First-principles data

[r2SCAN] an extra Zn atom in amorphous SiO2 with one OH group to six Si, charge 0, mean over cells' lowest sites (remark: this method missed its lab check; the glass is a bond-switching model): minimum interatomic distance to Zn = 1.48 Å
[r2SCAN] interstitial Zn solute atom in organically modified silicate glass (SiCOH) with two methyl groups to every three Si, charge +2, mean over cells' lowest sites (remark: this method missed its lab check; the glass is a bond-switching model): minimum interatomic distance to Zn = 1.96 Å
[r2SCAN] As1 Ga1 (F-43m), Zn substituting for Ga at the As core of a 90° Shockley partial, Burgers vector 1/6⟨112⟩, line along ⟨110⟩, glide plane (111), core structure: glide set, with the double-period reconstruction, one defect per 16.0 Å of line: nearest-neighbor distance of Zn at the dislocation core, charge state -1 = 2.44 Å, Löwdin charge on Zn at the dislocation core in charge state -1 = 1.24 e, lowest-energy site to core center distance (q = -1) = 0.7 Å, ΔV/V (Voronoi) of its most favorable site in the clean core (q = -1) = 3.0 %
[r2SCAN] Ge (Fd-3m), Ge-site Zn impurity at the 30-degree Shockley partial dislocation, Burgers vector 1/6⟨112⟩, line along ⟨110⟩, glide plane (111), core structure: glide set, with its core atoms paired along the line, one defect per 16.1 Å of line: nearest-neighbor distance of Zn at the dislocation core, charge state -2 = 2.38 Å, Löwdin charge on Zn at the dislocation core in charge state -2 = 1.26 e, lowest-energy site to core center distance (q = -2) = 3.3 Å, ΔV/V (Voronoi) of its most favorable site in the clean core (q = -2) = 5.8 %
[r2SCAN] interstitial Zn in a-SiOₓ with stoichiometry parameter x = 1.5, charge +1, mean over cells' lowest sites (remark: this method missed its lab check; the glass is a bond-switching model): minimum interatomic distance to Zn = 2.10 Å
[r2SCAN] a-SiO₂ of ordinary density, built by bond switching, containing one interstitial Zn atom, charge +1, mean over cells' lowest sites (remark: this method missed its lab check; the glass is a bond-switching model): minimum interatomic distance to Zn = 2.13 Å
[r2SCAN] an extra Zn atom in silicon-rich hydrogenated amorphous silicon nitride (SiN:H) with 13% H, charge +1, mean over cells' lowest sites (remark: this method missed its lab check; the glass is a bond-switching model): minimum interatomic distance to Zn = 2.13 Å
[PBEsol] Al (Fm-3m), Zn_Al at the 1/2⟨110⟩ edge dislocation, Burgers vector 1/2⟨110⟩, line along ⟨112⟩, glide plane (111), one defect per 9.8 Å of line: nearest-neighbor distance of Zn in the bulk = 2.83 Å, Löwdin partial charge of Zn in bulk material = 1.23 e